Simulation summary

r2SCAN predicts that Sc2NiGaSi5 (Amm2) has a net magnetization of 0.00 μB per atom.
r2SCAN predicts that In6Se7 (P2_1/m) has a net magnetization of 0.00 μB per atom.
r2SCAN predicts that RbSmS2 (R-3m) (remark: 4f moments left out) has a net magnetization of 0.00 μB per atom.
HSE06 gives Al5As3Se3 (Pmm2) a net magnetization of 0.00 μB per atom.
r2SCAN gives LaWN3 (R3c) a net magnetization of 0.00 μB per atom.
r²SCANh predicts that barium metaniobate (Pbam) has a net magnetization of 0.00 μB per atom.
r²SCAN+rVV10 gives Ti2CuSb3 (P-4m2) (remark: the magnetic order is undecided) a net magnetization of 0.08 μB per atom.
r2SCAN predicts that Sc2Sn2O7 (Pmmn) has a net magnetization of 0.00 μB per atom.
r2SCAN gives TaNb2C2 (C2/c) a net magnetization of 0.00 μB per atom.
r2SCAN predicts that GdSeF (P4/nmm) has a net magnetization of 0.00 μB per atom.
r2SCAN predicts that Ba2GdReO6 (Fm-3m) has a net magnetization of 0.50 μB per atom.
r2SCAN predicts that BaMnBiF (P4/nmm) has a net magnetization of 0.00 μB per atom.
r²SCAN+rVV10 gives silver(I) orthoborate (R-3c) a net magnetization of 0.00 μB per atom.
r2SCAN gives Ni20Al3B6 (Fm-3m) a net magnetization of 0.00 μB per atom.
HSE06 gives La3BiO6 (R-3) a net magnetization of 0.00 μB per atom.
r²SCANh predicts that Nb12O29 (C2/m) (remark: the magnetic order is undecided) has a net magnetization of 0.04 μB per atom.
r2SCAN predicts that VMnP (Pnma) has a net magnetization of 0.00 μB per atom.
r2SCAN gives sodium metaniobate (Pnma) a net magnetization of 0.00 μB per atom.
r²SCAN+rVV10 gives BiZn2VO6 (Pnma) a net magnetization of 0.00 μB per atom.
r²SCAN+rVV10 gives Tm13In2 (P-1) (remark: 4f moments left out; the magnetic order is undecided) a net magnetization of 0.00 μB per atom.
r²SCAN+rVV10 predicts that SrCaZn (P4/nmm) has a net magnetization of 0.00 μB per atom.
PBEsol gives YCo2B2C (I4/mmm) a net magnetization of 0.00 μB per atom.
HSEsol predicts that Tl3Cu3Ta2S8 (C2) has a net magnetization of 0.00 μB per atom.
r²SCAN+rVV10 predicts that AgCd2InS4 (I-42m) has a net magnetization of 0.00 μB per atom.